First-principles data

| crystal | symmetry | case | functional | result |
|---|---|---|---|---|
| InNa3SiS4 | P2_1 | - | r2SCAN with independent particles and HSE06's gap | electronic permittivity by independent particles 4.51; Abbe number 10.6; spread of the onset of absorption between polarisations 0.22 eV; limiting solar efficiency of a film 500 nm thick 3.4 %; absorption coefficient at 589 nm 0.00 per μm |
| BaZnF4 | Cmc21 | - | at 0 K, r2SCAN | largest clamped Pockels coefficient r 1.39 pm/V; clamped n³r in the best direction 5.1 pm/V; largest clamped n³r over the permittivity along the field 0.47 pm/V |
| FeOCl-type TiNBr | - | - | HSE06+D3 | calculated band gap 1.6 eV |
| In3ZrSiTe | P4/nmm | compare: mixture | BEEF-vdW | formation energy in BEEF-vdW -0.372 eV per atom; spread of the formation energy over BEEF-vdW's ensemble 0.071 eV per atom; spread of the energy above the mixture of its competing phases 36 meV per atom; share of the ensemble in which it lies below the mixture of its competing phases 7 % |